At the the learned potential PET-OMATPES, at its own relaxed structure and not DFT's level, Pb4V3CsSb (P6/mmm, hexagonal) shows a volume from machine-learning force field relaxation without DFT refinement of 29.46 A^3/atom, a formation energy from geometry optimization with a machine learning interatomic potential alone of -0.138 eV atom⁻¹ and a ML-predicted energy above hull at the ML-relaxed geometry of 92 meV atom⁻¹. At the a learned potential, which relaxed it where DFT didn't level, Cd5Pt2Gd (Immm, orthorhombic) shows a volume from machine-learning force field relaxation without DFT refinement of 20.78 A^3/atom, a formation energy from geometry optimization with a machine learning interatomic potential alone of -0.422 eV atom⁻¹ and a ML-predicted energy above hull at the ML-relaxed geometry of 47 meV atom⁻¹. At the the learned potential PET-MAD, at its own relaxed structure and not DFT's level, TcAc2O5 (P4/mmm, tetragonal) shows a volume from machine-learning force field relaxation without DFT refinement of 15.12 A^3/atom, a formation energy from geometry optimization with a machine learning interatomic potential alone of -2.726 eV atom⁻¹ and a ML-predicted energy above hull at the ML-relaxed geometry of 227 meV atom⁻¹. At the the learned potential PET-MAD, at its own relaxed structure and not DFT's level, GaBeRh2Si (P3m1, trigonal) shows a volume from machine-learning force field relaxation without DFT refinement of 13.88 A^3/atom, a formation energy from geometry optimization with a machine learning interatomic potential alone of -0.505 eV atom⁻¹ and a ML-predicted energy above hull at the ML-relaxed geometry of 199 meV atom⁻¹. At the a learned potential, which relaxed it where DFT didn't level, SnCsI3 (Pnma, orthorhombic) shows a volume from machine-learning force field relaxation without DFT refinement of 46.79 A^3/atom, a formation energy from geometry optimization with a machine learning interatomic potential alone of -1.020 eV atom⁻¹ and a ML-predicted energy above hull at the ML-relaxed geometry of 50 meV atom⁻¹. At the a learned potential, which relaxed it where DFT didn't level, LuIrS3 (Pnma) shows a volume from machine-learning force field relaxation without DFT refinement of 17.43 A^3/atom, a formation energy from geometry optimization with a machine learning interatomic potential alone of -1.359 eV atom⁻¹ and a ML-predicted energy above hull at the ML-relaxed geometry of 63 meV atom⁻¹. According to a learned potential, which relaxed it where DFT didn't, K4CrP2Br2 (P42/mmc) has a volume from machine-learning force field relaxation without DFT refinement of 30.46 A^3/atom, a formation energy from geometry optimization with a machine learning interatomic potential alone of -1.049 eV atom⁻¹ and a ML-predicted energy above hull at the ML-relaxed geometry of 81 meV atom⁻¹. According to a learned potential, which relaxed it where DFT didn't, NbTi2As (P42/mmc, tetragonal) has a volume from machine-learning force field relaxation without DFT refinement of 16.00 A^3/atom, a formation energy from geometry optimization with a machine learning interatomic potential alone of -0.452 eV atom⁻¹ and a ML-predicted energy above hull at the ML-relaxed geometry of 214 meV atom⁻¹. At the the learned potential PET-OMATPES, at its own relaxed structure and not DFT's level, K3GdSb2 (I-42d) shows a volume from machine-learning force field relaxation without DFT refinement of 40.99 A^3/atom, a formation energy from geometry optimization with a machine learning interatomic potential alone of -0.768 eV atom⁻¹ and a ML-predicted energy above hull at the ML-relaxed geometry of 97 meV atom⁻¹. At the the learned potential PET-OMATPES, at its own relaxed structure and not DFT's level, AgVO3 (Fddd) shows a volume from machine-learning force field relaxation without DFT refinement of 13.80 A^3/atom, a formation energy from geometry optimization with a machine learning interatomic potential alone of -1.659 eV atom⁻¹ and a ML-predicted energy above hull at the ML-relaxed geometry of 140 meV atom⁻¹. At the the learned potential PET-MAD, at its own relaxed structure and not DFT's level, RbPd3GeAs (C2/m) shows a volume from machine-learning force field relaxation without DFT refinement of 21.91 A^3/atom, a formation energy from geometry optimization with a machine learning interatomic potential alone of -0.470 eV atom⁻¹ and a ML-predicted energy above hull at the ML-relaxed geometry of 67 meV atom⁻¹. According to a learned potential, which relaxed it where DFT didn't, BiLuF6 (P-6, hexagonal) has a volume from machine-learning force field relaxation without DFT refinement of 13.55 A^3/atom, a formation energy from geometry optimization with a machine learning interatomic potential alone of -3.363 eV atom⁻¹ and a ML-predicted energy above hull at the ML-relaxed geometry of 35 meV atom⁻¹. According to the learned potential PET-MAD, at its own relaxed structure and not DFT's, Ru2MgY2H12 (R3m, rhombohedral) has a volume from machine-learning force field relaxation without DFT refinement of 9.67 A^3/atom, a formation energy from geometry optimization with a machine learning interatomic potential alone of -0.576 eV atom⁻¹ and a ML-predicted energy above hull at the ML-relaxed geometry of -125 meV atom⁻¹. According to a learned potential, which relaxed it where DFT didn't, Os3Ni2Ti3Hf2 (Immm, orthorhombic) has a volume from machine-learning force field relaxation without DFT refinement of 15.20 A^3/atom, a formation energy from geometry optimization with a machine learning interatomic potential alone of -0.583 eV atom⁻¹ and a ML-predicted energy above hull at the ML-relaxed geometry of 35 meV atom⁻¹. At the a learned potential, which relaxed it where DFT didn't level, Cu7Pd2O8 (P2/m) shows a volume from machine-learning force field relaxation without DFT refinement of 12.38 A^3/atom, a formation energy from geometry optimization with a machine learning interatomic potential alone of -0.576 eV atom⁻¹ and a ML-predicted energy above hull at the ML-relaxed geometry of 134 meV atom⁻¹. According to the learned potential PET-OMATPES, at its own relaxed structure and not DFT's, FeNaO2 (R32, rhombohedral) has a volume from machine-learning force field relaxation without DFT refinement of 16.32 A^3/atom, a formation energy from geometry optimization with a machine learning interatomic potential alone of -1.608 eV atom⁻¹ and a ML-predicted energy above hull at the ML-relaxed geometry of 122 meV atom⁻¹. At the a learned potential, which relaxed it where DFT didn't level, Mn7Se2Cl10 (C2/m) shows a volume from machine-learning force field relaxation without DFT refinement of 22.78 A^3/atom, a formation energy from geometry optimization with a machine learning interatomic potential alone of -1.494 eV atom⁻¹ and a ML-predicted energy above hull at the ML-relaxed geometry of 51 meV atom⁻¹. At the a learned potential, which relaxed it where DFT didn't level, Li3SbS4 (I-42d) shows a volume from machine-learning force field relaxation without DFT refinement of 20.63 A^3/atom, a formation energy from geometry optimization with a machine learning interatomic potential alone of -0.897 eV atom⁻¹ and a ML-predicted energy above hull at the ML-relaxed geometry of 125 meV atom⁻¹. At the a learned potential, which relaxed it where DFT didn't level, Co2NbLuSi6 (Amm2, orthorhombic) shows a volume from machine-learning force field relaxation without DFT refinement of 14.72 A^3/atom, a formation energy from geometry optimization with a machine learning interatomic potential alone of -0.470 eV atom⁻¹ and a ML-predicted energy above hull at the ML-relaxed geometry of 118 meV atom⁻¹. According to the learned potential PET-MAD, at its own relaxed structure and not DFT's, PdRb2Te4 (I4/mmm, tetragonal) has a volume from machine-learning force field relaxation without DFT refinement of 39.13 A^3/atom, a formation energy from geometry optimization with a machine learning interatomic potential alone of -0.625 eV atom⁻¹ and a ML-predicted energy above hull at the ML-relaxed geometry of 145 meV atom⁻¹. According to a learned potential, which relaxed it where DFT didn't, NiTaRbAs2 (I-4m2, tetragonal) has a volume from machine-learning force field relaxation without DFT refinement of 22.80 A^3/atom, a formation energy from geometry optimization with a machine learning interatomic potential alone of -0.541 eV atom⁻¹ and a ML-predicted energy above hull at the ML-relaxed geometry of -1 meV atom⁻¹. At the the learned potential PET-OMATPES, at its own relaxed structure and not DFT's level, MoMnN (I41md, tetragonal) shows a volume from machine-learning force field relaxation without DFT refinement of 11.74 A^3/atom, a formation energy from geometry optimization with a machine learning interatomic potential alone of -0.351 eV atom⁻¹ and a ML-predicted energy above hull at the ML-relaxed geometry of 80 meV atom⁻¹. According to a learned potential, which relaxed it where DFT didn't, Be2Li3H4F3 (P3, trigonal) has a volume from machine-learning force field relaxation without DFT refinement of 9.66 A^3/atom, a formation energy from geometry optimization with a machine learning interatomic potential alone of -1.444 eV atom⁻¹ and a ML-predicted energy above hull at the ML-relaxed geometry of 220 meV atom⁻¹. According to a learned potential, which relaxed it where DFT didn't, Ni3Ta3BP2 (P-62m, hexagonal) has a volume from machine-learning force field relaxation without DFT refinement of 12.22 A^3/atom, a formation energy from geometry optimization with a machine learning interatomic potential alone of -0.621 eV atom⁻¹ and a ML-predicted energy above hull at the ML-relaxed geometry of 153 meV atom⁻¹.